Calculated properties

bare W(110) versus amorphous SiO2 with 4.1 OH per nm², initial uptake of dichlorobis(cyclopentadienyl)hafnium after the inhibitor acetic acid (100 Pa; a layer with a one-molecule gap in each cell wherever it stays), precursor at 10 Pa | transition-state theory on rev-vdW-DF2//r²SCAN+rVV10 (no better than guessing on published processes) (remark: this method missed its lab check on sticking probabilities; first steps on ideal surfaces, not a film's selectivity; one patch of a glass that a learned potential made; the reference surface relaxed to a lower form; the slab has a lower form; this approach missed its lab check on selectivity; uptake on SiO2 may be too high; uptake on W(110) is rough) | log10[uptake rate on W(110) / uptake rate on SiO$_2$] at 150 °C: -17.8